SevenNet-0 (machine-learned potential) run on MnSi2 in I4/mmm finished: ΔEf = -0.43 eV/atom
r2SCAN+D3(BJ)-ATM run on CdSnO3 in R3c, (11-20) surface, 5.5 Å film (remark: doubtful: it includes the strain energy of another functional's geometry) finished: specific surface energy = 1.34 J m⁻²
r²SCAN run on TaW2ReSe8 in Pmm2 finished: net magnetic moment μ = 0.03 μB/atom
PBEsol run on BaPb3Mg2F12 in Amm2 (remark: doubtful) finished: electron band mass = 1.03 m_e